Computed values

HSE06 hybrid DFT gives a (11-20)-oriented surface of ordered In0.2Ga0.8P0.2Sb0.8 (space group R3m) (d_slab = 8.6 Å) a theoretical smallest direct gap of 1.492 eV.
HSE06 hybrid DFT gives a (010)-oriented surface of AcCN2F (space group P2_1/m) (d_slab = 8.2 Å) a theoretical smallest direct gap of 4.701 eV.